## NaEuPt6B2 (P6/mmm)
DFT-r2SCAN results
density: 14.73 g/cm³
energy above competing phases: 10 meV/atom
cohesive energy: 5.63 eV/atom
states at Fermi level: 0.56 per eV per atom

## cubic BeRa2F6 (Fm-3m, No. 225)
DFT-r2SCAN results
density: 7.15 g/cm³
energy above competing phases: 128 meV/atom
cohesive energy: 5.17 eV/atom

## hexagonal ThZnN2 (P6_3/mmc, No. 194)
DFT-r2SCAN results
density: 7.40 g/cm³
energy above competing phases: -36 meV/atom
cohesive energy: 5.37 eV/atom

## CaLaH5 (I41md)
DFT-r2SCAN results
density: 3.67 g/cm³
energy above competing phases: 19 meV/atom
cohesive energy: 3.19 eV/atom

## cubic Pd2MgSb (Fm-3m, No. 225)
DFT-r2SCAN results
density: 8.72 g/cm³
energy above competing phases: 31 meV/atom
cohesive energy: 3.71 eV/atom
states at Fermi level: 0.30 per eV per atom

## trigonal Cd21Ba4Te5 (P321, No. 150)
r2SCAN+rVV10 results
density: 6.94 g/cm³
energy above competing phases: 49 meV/atom
cohesive energy: 2.20 eV/atom
states at Fermi level: 0.18 per eV per atom

## trigonal ScCuS2 (P3m1, No. 156)
DFT-r2SCAN results
density: 3.95 g/cm³
energy above competing phases: -32 meV/atom

## RbLuSe2 (R-3m)
DFT-r2SCAN results
density: 5.90 g/cm³
energy above competing phases: -177 meV/atom
cohesive energy: 4.49 eV/atom

## LiCuP (P4/nmm)
DFT-r2SCAN results
density: 4.02 g/cm³
energy above competing phases: 37 meV/atom
cohesive energy: 3.41 eV/atom
states at Fermi level: 0.33 per eV per atom

## trigonal InYP2 (P3m1, No. 156)
r2SCAN+rVV10 results
density: 4.47 g/cm³
energy above competing phases: 234 meV/atom
cohesive energy: 4.41 eV/atom

## hexagonal ZnHgSr (P6_3/mmc, No. 194)
DFT-r2SCAN results
density: 7.33 g/cm³
energy above competing phases: 23 meV/atom
cohesive energy: 1.67 eV/atom
states at Fermi level: 0.60 per eV per atom

## hexagonal Au2MgPr (P6_3/mmc, No. 194)
DFT-r2SCAN results
density: 10.27 g/cm³
energy above competing phases: -28 meV/atom
states at Fermi level: 0.70 per eV per atom

## orthorhombic Al2NiCa (Cmcm, No. 63)
DFT-PBEsol results
density: 3.50 g/cm³
states at Fermi level: 0.46 per eV per atom

## orthorhombic RuLuSrH5 (Imm2, No. 44)
DFT-r2SCAN results
density: 6.52 g/cm³
energy above competing phases: 126 meV/atom
cohesive energy: 3.57 eV/atom

## hexagonal CoKO2 (P6_3/mmc, No. 194)
r2SCAN+rVV10 results
density: 4.98 g/cm³
cohesive energy: 4.39 eV/atom
lab value: CoKO2 (tetragonal, P4/nmm): density = 3.65 g/cm³ (powder, directly measured, not X-ray density)

## tetragonal BeIr2Ru (P4/mmm, No. 123)
DFT-r2SCAN results
density: 16.66 g/cm³
energy above competing phases: 22 meV/atom
cohesive energy: 6.38 eV/atom
states at Fermi level: 0.50 per eV per atom

## orthorhombic Al4NiSc (Cmcm, No. 63)
DFT-r2SCAN results
density: 3.66 g/cm³
energy above competing phases: 32 meV/atom
cohesive energy: 4.37 eV/atom
states at Fermi level: 0.32 per eV per atom

## hexagonal BaCl2
r2SCAN+rVV10 results
density: 4.00 g/cm³
energy above competing phases: -1478 meV/atom
cohesive energy: 4.64 eV/atom
lab value: BaCl2 (Pnma): density = 3.9 g/cm³ (given as relative density), cohesive energy = 1282 kJ/mol (298 K, enthalpy of atomisation at 298.15 K)

## ZnAu2O4 (P21/c)
DFT-r2SCAN results
density: 10.09 g/cm³
energy above competing phases: 12 meV/atom
cohesive energy: 3.37 eV/atom

## BaCuGa3 (I4mm)
r2SCAN+rVV10 results
density: 6.51 g/cm³
energy above competing phases: 49 meV/atom
cohesive energy: 3.49 eV/atom
states at Fermi level: 0.40 per eV per atom

## hexagonal ZrScTe2 (P-6m2, No. 187)
DFT-PBEsol results
density: 6.83 g/cm³
states at Fermi level: 0.82 per eV per atom

## monoclinic AgLa2SBr5 (Cm, No. 8)
DFT-r2SCAN results
density: 5.13 g/cm³
cohesive energy: 4.19 eV/atom

## tetragonal Be2Cu2Co (I4/mmm, No. 139)
r2SCAN+rVV10 results
density: 7.21 g/cm³
energy above competing phases: -5 meV/atom
cohesive energy: 4.37 eV/atom
states at Fermi level: 0.21 per eV per atom

## hexagonal PbHgSr (P6_3mc, No. 186)
DFT (LDA) results
density: 9.75 g/cm³
states at Fermi level: 0.14 per eV per atom

## BaCuTeF (P21/m)
DFT-r2SCAN results
density: 6.26 g/cm³
cohesive energy: 4.41 eV/atom

## tetragonal AlCd2AgTe4 (I-42m, No. 121)
r2SCAN+rVV10 results
density: 5.58 g/cm³
energy above competing phases: 1 meV/atom
cohesive energy: 2.90 eV/atom

## cubic ScCuRb2Br6 (Fm-3m, No. 225)
DFT-r2SCAN results
density: 4.20 g/cm³
cohesive energy: 3.39 eV/atom

## cubic PdBaH3 (Pm-3m, No. 221)
DFT-r2SCAN results
density: 6.54 g/cm³
energy above competing phases: 21 meV/atom
cohesive energy: 3.17 eV/atom
states at Fermi level: 0.15 per eV per atom

## KAlGe (P-6m2)
DFT-r2SCAN results
density: 2.65 g/cm³
energy above competing phases: 53 meV/atom
cohesive energy: 3.00 eV/atom

## cubic TaK4Se4F (P-43m, No. 215)
DFT-r2SCAN results
density: 3.39 g/cm³
energy above competing phases: 35 meV/atom
cohesive energy: 3.85 eV/atom

## triclinic ordered Cd0.5Zn0.5Se2C2N2 (P1, No. 1)
DFT-r2SCAN results
density: 2.91 g/cm³
energy above competing phases: 405 meV/atom
cohesive energy: 4.28 eV/atom
lab value: Cd0.5Zn0.5Se2C2N2 (tetragonal, I-4): density = 3.338 g/cm³ (single crystal, X-ray density)

## rhombohedral Cd17Th2 (R-3m, No. 166)
DFT-r2SCAN results
density: 9.30 g/cm³
energy above competing phases: 19 meV/atom
cohesive energy: 1.69 eV/atom
states at Fermi level: 0.27 per eV per atom